- YPd2Sn (Fm-3m): r²SCAN elastic shear modulus 20.9 GPa, tensile modulus 59.3 GPa, Poisson's ratio 0.42, density 9.07 g/cm^3, B 118 GPa, universal anisotropy 0.06